Computed values

formula  symmetry  case  method  remark  result
gaseous MnCp(CO)(PH3)  -  name: carbonyl(cyclopentadienyl)(phosphine)manganese  PBE0-D3(BJ)//ωB97X-D3(BJ)  a ground state's spin is unsure  ΔE_elec (quintet − triplet) 0.35 eV
Mo2C  Pbcn, no. 60  ζ-Fe2N type, a < c < b, tensile σ along [100] only, all other stress components zero  DFT-r2SCAN  this method missed its lab check  ideal tensile strength (first maximum of the true stress) 23.7 GPa; σ_ideal/E 0.072
amorphous gallium zinc oxide with an atomic Ga:Zn ratio of 1:1  -  Ga atom (bonded to 5 O; 2.54 Å from the defect) at interstitial H (charge -1; as H on metal; nearest metals Ga at 1.6 Å, Ga at 2.5 Å, Zn at 2.7 Å, Ga at 2.8 Å and Zn at 3.0 Å)  DFT-r2SCAN  such values missed their lab check; a learned potential made the glass; usually not the lowest form at this charge; includes a lasting rearrangement of the glass  quadrupole interaction constant C_Q of the ⁷¹Ga nucleus -10.2 MHz; EFG asymmetry parameter η 0.81
the reaction NiCp2* → Ni(Cp)* + (Cp)* on Ni/Si-terminated NiSi(010) (axes b < a < c)  -  -  harmonic transition-state theory on r2SCAN+rVV10//rev-vdW-DF2  the same calculation in rev-vdW-DF2 missed its lab check on barriers; the path may rise further; only an estimate, as no saddle converged  200 °C forward rate constant, log10(k/s⁻¹) 1.8; 300 °C forward rate constant, log10(k/s⁻¹) 3.6; 400 °C forward rate constant, log10(k/s⁻¹) 4.9; log10(k_rev/s⁻¹) at 300 °C, per site at unit coverages -20.5; reactive sticking coefficient at 300 °C (log10) 0.0